Simulation summary

anatase TiO₂, N_O-Al_Ti pair, charge +1, spin 1/2, about Cs symmetry, nucleus: Ti with 6 O at 1.91 to 1.97 Å, 4.3 Å from the atom with the most spin, mean of 2 alike | DD-PBE0 on HSE06 geometries | A_iso(⁴⁷Ti): -1.00 MHz | A_dip(⁴⁷Ti) (A∥ = A_iso + 2A_dip): -0.13 MHz | nuclear quadrupole coupling constant C_Q of ⁴⁷Ti: 11.1 MHz | Voronoi atomic spin population ρ: 0.001 electrons
monoclinic HfO2 in P21/c, Mg on Hf's site next to Ti on Hf's site, charge -1, spin 1/2, about C1 symmetry, nucleus: Ti with 7 O at 1.78 to 2.40 Å, part of the defect, 4.2 Å from the atom with the most spin | DD-PBE0 on HSE06 geometries (remark: transition-metal guests' couplings missed their lab check; this charge is never the stable one) | A_iso(⁴⁷Ti): -0.04 MHz | A_dip(⁴⁷Ti) (A∥ = A_iso + 2A_dip): -0.05 MHz
4H-SiC in P6₃mc, No. 186, Ti_Si-F_C pair, 4H polytype, charge 0, spin 1/2, on the hexagonal site of Si and the quasi-cubic site of C, about Cs symmetry, nucleus: Ti with 3 C at 1.99 to 2.08 Å and 1 F at 2.02 Å, part of the defect and with the most spin | PBEsol on HSE06 geometries (remark: transition-metal guests' couplings missed their lab check; much of the isotropic part may be the PAW potential's error; the orbital term is left out, and may be large) | A_iso(⁴⁷Ti): 9.06 MHz
monoclinic ZrO₂ in P2₁/c, No. 14, Ti_Zr-Ga_Zr pair, charge 0, spin 1/2, about C1 symmetry, nucleus: Ti with 7 O at 1.85 to 2.48 Å, part of the defect, 1.96 Å from the atom with the most spin | DD-PBE0 on HSE06 geometries (remark: transition-metal guests' couplings missed their lab check; a lower, rearranged state exists; much of the isotropic part may be the PAW potential's error; the orbital term is left out, and may be large) | A_iso(⁴⁷Ti): 4.44 MHz